Calculated properties

r2SCAN+rVV10 gives Ga2MgAs2Te2S2 (space group P-3m1) a cell volume per atom of 25.1 Å^3/atom.

r²SCAN gives Re6Cu3TlTe3Se3S5 (space group R3c) a cell volume per atom of 21.5 Å^3/atom.